DFT results

According to DFT-LDA, ScHfN (scandium hafnium nitride) [#160] has a shear modulus of 80 GPa and a Young's modulus of 205 GPa.

At the r2SCAN+rVV10 level, a (20-1) slab of Ga11AlO18 (gallium aluminum oxide) [#8] shows a surface energy of 1.35 J/m2.

According to r2SCAN+D4, the (001) surface of Ag8C31N24S [P1] has a surface energy of 0.15 J/m2.

At the HSE level, Hf7SnO16 (hafnium tin oxide) [#3] shows a calculated band gap with spin-orbit coupling of 5.76 eV.